Computed values

1. CuNiZnZr [F-43m], neutral nickel monovacancy (V_Ni), periodic cell with 32 atoms: HSE12s density of states within about 0.4 eV of the Fermi level 0.583 states/eV per atom
2. Hf4CoZn [P4/mmm]: PBEsol transverse speed of sound in a polycrystal 2.114 km/s, elastic Debye temperature 268.5 K
3. Cd2Mg2SeTe3 [C2], neutral magnesium-on-cadmium antisite defect (Mg_Cd) (next to 4 Te), 32-atom cell, μ_i = μ_i(pure element): r2SCAN formation energy -1.01 eV
4. Co2Fe2Ge(0001) surface [R-3m], 8.2 Å thick film: HSE06 (remark: doubtful: it includes the strain energy of another functional's geometry) surface energy 2.44 J/m²